Computed values

1. Tl3GeTe3 [R-3]: r2SCAN+rVV10 density 7.08 g/cm^3, cohesion energy 2.89 eV atom⁻¹ [expt.: Tl3GeTe3 (triclinic, P-1): density 7.68 g/cm³ (X-ray density)]
2. ordered In0.25Ga0.75S(11-20) slab [P3m1]: r2SCAN+rVV10 surface formation energy 0.9 J m⁻²
3. Ti2V2O9 [C2/c]: r2SCAN+U with the gap of HSE06, with independent particles imaginary refractive index k of the film at 248 nm 1.73, optical constant n of the film at a wavelength of 248 nm 2.83
4. spinel zinc ferrite [Fd-3m]: HSE06, on the structure from r2SCAN+U optical permittivity ε_opt 4.75
5. SrY2H4O2 [I4/mmm]: DFT-r2SCAN (remark: or more) electron effective mass in the heaviest direction 50 m_0
6. Zn2GaAs5 [I-42m], treated as non-magnetic: DFT-r2SCAN bulk elastic modulus 68 GPa
7. NiAs-type aluminum phosphide: DFT-r2SCAN elastic shear modulus 56 GPa, modulus of elasticity 145 GPa
8. VTe4 [P4/mcc]: r2SCAN+rVV10 mean atomic volume 29 A^3/atom
9. Cu2CdSiTe4 [I-4], temperature: 300: DFT-r2SCAN phonon thermal conductivity along the c axis at 300 K from r2SCAN Boltzmann transport calculations 3.25 W/m·K
10. Sr2CdSb2 [Cmc21], temperature: 300: r2SCAN+rVV10 phonon thermal conductivity along the c axis at 300 K from r2SCAN Boltzmann transport calculations 1.17 W/m·K
11. Rb4SnO4 [P2_12_12_1], start: r²SCAN: GW (G0W0 from r2SCAN) computed energy gap 4.8 eV
12. HgCd2ZnSb4 [I212121]: DFT-r2SCAN lattice contribution to the thermal conductivity at 300 K, maximized over direction (Boltzmann equation, r2SCAN functional) 1.48 W/m·K
13. K2MnV2O7 [C2/c]: r2SCAN+rVV10 density 3.39 g/cm^3, signed distance to the hull of all other phases (positive above) -3 meV atom⁻¹, cohesion energy 5.42 eV atom⁻¹
14. CsMg6Al5Te14 [P1]: r2SCANh computed direct band gap 3.26 eV, density 4.11 g/cm^3
15. KYMg4S6 [R-3m], temperature: 300, mass of: Y, mass: 175.0: Boltzmann equation in r2SCAN, with Y's mass set to 175 wave-like tunneling fraction of the lattice thermal conductivity at 300 K from the Boltzmann transport equation in r2SCAN with the mass of one element altered 1.69 %, four-phonon contribution to the total scattering rate of heat-carrying phonons at 300 K with one element's mass modified (BTE, r2SCAN) 10.2 %, phonon mean free path at 50% cumulative lattice thermal conductivity at 300 K (BTE, r2SCAN, one element's mass changed) 29.1 nm, lattice thermal conductivity along the a axis at 300 K from the Boltzmann transport equation in r2SCAN with the atomic mass of one element changed 11.30 W/m·K, b-direction κph at 300 K from the Peierls–Boltzmann equation at the r²SCAN level, with one element assigned a different atomic mass 11.30 W/m·K, c-axis lattice thermal conductivity at 300 K from the Boltzmann transport equation in r2SCAN with the atomic mass of one element altered 2.16 W/m·K
16. NbRu4Ga3 [Im-3m]: DFT-r2SCAN net magnetization 0.0 Bohr magnetons per atom
17. BeAl2SiN4 [I-42m], temperature: 300: Boltzmann equation in the hybrid HSE06 orientation-averaged phonon thermal conductivity at 300 K calculated with the HSE06 hybrid functional 114.2 W/m·K, LTC in the most thermally resistive direction at 300 K from the phonon Boltzmann equation at the HSE06 level 107.87 W/m·K, highest-to-lowest directional ratio of lattice thermal conductivity κl at 300 K obtained by solving the BTE with HSE06 1.18, average phonon broadening relative to mode frequency at 300 K from the BTE with the HSE06 hybrid functional 0.24 %, κC/(κP + κC) at 300 K (phonon BTE, HSE06) 0.24 %
18. stannite Cu2HgGeS4 [I-42m]: AMSET without the carriers' screening of phonons (r2SCAN's bands fitted to HSE06's, with spin-orbit coupling) μe (AMSET, 600 K) 153 cm²/(V s), n-type PF_max at 600 K calculated with AMSET 5.7 μW/(cm K²), AMSET-predicted Seebeck coefficient α at 600 K for 10¹⁹ cm⁻³ electron doping -170 uV/K, peak dimensionless figure of merit for electron carriers at 600 K with an assumed phonon thermal conductivity κph 0.27, electron mobility μe at 600 K along the second-highest-mobility axis (AMSET) 151 cm²/(V s), inverse electron lifetime due to polar phonons in the impurity-free crystal at 600 K 59.7 per ps
19. SiC3 [P6_3mc]: DFT-r2SCAN (remark: without LO-TO splitting) maximum zone-center phonon frequency (no LO-TO splitting) 2264 cm⁻¹
20. LiGa2TaN4 [Pc]: r2SCAN, of the electrons alone, at long wavelengths birefringence Δn 0.110, refractive index 2.326
21. Cu2Si3B2S10 [C222]: DFT-r2SCAN formation enthalpy -0.6 eV atom⁻¹
22. CaMg3O4 [Pm-3m]: DFT-r2SCAN mean atomic volume 11 A^3/atom
23. Ag2BeSiO4 [Pc]: DFT-r2SCAN elastic shear modulus 44 GPa, modulus of elasticity 118 GPa
24. Na3SrNiBi5 [P2_1/m]: r2SCAN+rVV10 net magnetization 0.0 Bohr magnetons per atom